DFT results

the gas-phase dissociation Si(nPr)F3 → SiF3 + nPr was studied in PBE0-D3(BJ)//ωB97X-D3(BJ) (remark: not checked against measurements), where its bond dissociation energy at 0 K equals 4.03 eV.